La2AuZnSi2(11-20) slab (P-6m2), t_film = 4.3 Å by PBEsol => vacuum work function 3.5 eV
CuAsO4 (I41md), (110) surface, 4.5 Å film by SevenNet-l3i5+D3(BJ) (machine-learned potential) => specific surface energy 0.7 J/m²